Compound & Symmetry & Theory & Remark & Result \\
\hline
junction between Al$_{0.5}$Ga$_{0.5}$As$_{0.5625}$P$_{0.4375}$ and In$_{0.5625}$Ga$_{0.4375}$As$_{0.25}$P$_{0.75}$, coherently strained to (110)-oriented GaAs & - & HSE06 with spin–orbit coupling & - & conduction band lineup (In$_{0.5625}$Ga$_{0.4375}$As$_{0.25}$P$_{0.75}$ measured from Al$_{0.5}$Ga$_{0.5}$As$_{0.5625}$P$_{0.4375}$) -0.253 eV; valence band lineup (Al$_{0.5}$Ga$_{0.5}$As$_{0.5625}$P$_{0.4375}$ measured from In$_{0.5625}$Ga$_{0.4375}$As$_{0.25}$P$_{0.75}$) -0.178 eV; calculated band gap E$_g$ of Al$_{0.5}$Ga$_{0.5}$As$_{0.5625}$P$_{0.4375}$ 1.97 eV; calculated band gap E$_g$ of In$_{0.5625}$Ga$_{0.4375}$As$_{0.25}$P$_{0.75}$ 1.54 eV \\
C$_5$Hf$_6$ & #12 & DFT-r2SCAN & - & V/N 14 Å3/atom \\
junction between InAs$_{0.3125}$P$_{0.6875}$ and In$_{0.625}$Ga$_{0.375}$As$_{0.875}$P$_{0.125}$, coherently strained to (001)-oriented InP & - & HSE06 with spin–orbit coupling & - & conduction band lineup (In$_{0.625}$Ga$_{0.375}$As$_{0.875}$P$_{0.125}$ measured from InAs$_{0.3125}$P$_{0.6875}$) -0.170 eV; valence band lineup (InAs$_{0.3125}$P$_{0.6875}$ measured from In$_{0.625}$Ga$_{0.375}$As$_{0.875}$P$_{0.125}$) -0.191 eV; calculated band gap E$_g$ of InAs$_{0.3125}$P$_{0.6875}$ 1.02 eV; calculated band gap E$_g$ of In$_{0.625}$Ga$_{0.375}$As$_{0.875}$P$_{0.125}$ 0.659 eV \\
Mo0.25W0.75Se2 on MoS2 & - & r2SCAN+rVV10 & - & binding energy per unit area 17.6 meV Å⁻²; interlayer spacing 3.48 angstrom; interface dipole -0.0510 eV \\
fcc Cu(110) deposited on tetragonal CuInSe$_2$(110) & - & r2SCAN+rVV10 with HSE06 band edges & this method failed a lab check: a barrier's change between two metals on one substrate & Φ$_{Bn}$ -0.0740 eV; Φ$_{Bp}$ 0.816 eV \\
rhombohedral Ga$_2$O$_3$(0001)/rhombohedral Ca$_2$PI(0001) interface & - & r2SCAN+rVV10 & - & work per unit area to separate the interface into two free surfaces 0.255 J m-2; shortest nearest-neighbour distance across the interface 2.83 angstrom; interface dipole 0.962 eV \\
cubic BaTe(100)/cubic Ag$_2$O(100) interface & - & r2SCAN+rVV10 & - & shortest nearest-neighbour distance across the interface 2.53 angstrom; interface dipole -0.165 eV \\
B2 PrMg(110)/cubic La$_2$O$_3$(110) interface & - & r2SCAN+rVV10 & - & shortest nearest-neighbour distance across the interface 2.32 angstrom; interface dipole 2.44 eV \\
Mo(110) on ScPO4(100) (zircon structure) & - & r2SCAN+rVV10 with HSE06 band edges & - & Φ$_{Bn}$ 1.92 eV \\
trigonal Ge$_2$As$_2$Te$_5$(0001)/tetragonal BaS$_3$(101), fit 2 & - & r2SCAN+rVV10 with HSE06 band edges & - & valence band lineup (Ge$_2$As$_2$Te$_5$ measured from BaS$_3$) 0.711 eV; conduction band lineup (Ge$_2$As$_2$Te$_5$ measured from BaS$_3$) -1.29 eV \\
Fm-3m Al(100) on F-43m TaRuSb(100) & - & r2SCAN+rVV10 & - & shortest nearest-neighbour distance across the interface 2.53 angstrom; interface dipole 0.454 eV \\
cubic Fe(100)/tetragonal WSi$_2$(001) interface & - & r2SCAN+rVV10 & - & work per unit area to separate the interface into two free surfaces 4.35 J m-2; shortest nearest-neighbour distance across the interface 2.23 angstrom; interfacial contact potential -0.808 eV \\
RuSb2(010) [Pnnm] on top of Rb2PtCl6(100) [Fm-3m], lattice match 4 & - & r2SCAN+rVV10 & - & work per unit area to separate the interface into two free surfaces 0.189 J m-2; shortest nearest-neighbour distance across the interface 2.53 angstrom; interface dipole 1.01 eV \\
Bi$_2$S$_2$Se & #166 & DFT-HSE06 & - & calculated band gap E$_g$ 1.4 eV \\
Fm-3m Xe(110) on I-42d CuInS2(110) & - & r2SCAN+rVV10 with HSE06 band edges & - & valence band lineup (Xe measured from CuInS$_2$) -2.65 eV; conduction band lineup (Xe measured from CuInS$_2$) 3.13 eV \\
cuprite Cu$_2$O(110)/cubic ZnAl$_2$O$_4$(110) & - & r2SCAN+rVV10 with HSE06 band edges & - & valence band lineup (Cu$_2$O measured from ZnAl$_2$O$_4$) 2.82 eV; conduction band lineup (Cu$_2$O measured from ZnAl$_2$O$_4$) -1.27 eV \\
LiF(001)–Tl(0001) interface & - & r2SCAN+rVV10 & - & interfacial separation 3.27 angstrom \\
junction between Zn$_{0.125}$Cd$_{0.875}$Se and Zn$_{0.3125}$Cd$_{0.6875}$S$_{0.5625}$Se$_{0.375}$Te$_{0.0625}$, coherently strained to (001)-oriented Zn$_{0.25}$Cd$_{0.75}$Se & - & HSE06 with spin–orbit coupling & - & conduction band lineup (Zn$_{0.3125}$Cd$_{0.6875}$S$_{0.5625}$Se$_{0.375}$Te$_{0.0625}$ measured from Zn$_{0.125}$Cd$_{0.875}$Se) 0.198 eV; valence band lineup (Zn$_{0.125}$Cd$_{0.875}$Se measured from Zn$_{0.3125}$Cd$_{0.6875}$S$_{0.5625}$Se$_{0.375}$Te$_{0.0625}$) 0.0689 eV; calculated band gap E$_g$ of Zn$_{0.125}$Cd$_{0.875}$Se 1.44 eV; calculated band gap E$_g$ of Zn$_{0.3125}$Cd$_{0.6875}$S$_{0.5625}$Se$_{0.375}$Te$_{0.0625}$ 1.70 eV \\
cubic MgAl$_2$O$_4$(100)/loellingite FeAs$_2$(101) & - & r2SCAN+rVV10 with HSE06 band edges & - & valence band lineup (MgAl$_2$O$_4$ measured from FeAs$_2$) -3.31 eV; conduction band lineup (MgAl$_2$O$_4$ measured from FeAs$_2$) 2.64 eV \\
GeS on PdS2 & - & HSE06 with r2SCAN's spin-orbit shift & - & calculated band gap E$_g$ of PdS$_2$ 2.21 eV; calculated band gap E$_g$ of GeS 2.38 eV \\
junction between β-Al$_{0.25}$Ga$_{1.75}$O$_3$ and β-AlGaO$_3$, coherently strained to (010)-oriented β-Ga$_2$O$_3$ & - & a dielectric-dependent hybrid with spin–orbit coupling & - & conduction band lineup (β-AlGaO$_3$ measured from β-Al$_{0.25}$Ga$_{1.75}$O$_3$) 0.825 eV; calculated band gap E$_g$ of β-Al$_{0.25}$Ga$_{1.75}$O$_3$ 5.24 eV; calculated band gap E$_g$ of β-AlGaO$_3$ 6.12 eV \\
Cmcm CrB(010) on P21/c Pb2O3(10-1) & - & r2SCAN+rVV10 & this method failed a lab check: work of separation & work per unit area to separate the interface into two free surfaces 3.33 J m-2 \\
B2 HoMg(110)/orthorhombic Sb$_2$S$_3$(101) interface, fit 2 & - & r2SCAN+rVV10 & this method failed a lab check: work of separation & work per unit area to separate the interface into two free surfaces 2.50 J m-2 \\
P4/mmm Ba2Nb5O9(001) on Im-3m W(100) & - & r2SCAN+rVV10 & - & work per unit area to separate the interface into two free surfaces 2.70 J m-2; shortest nearest-neighbour distance across the interface 2.10 angstrom; interfacial contact potential -1.14 eV \\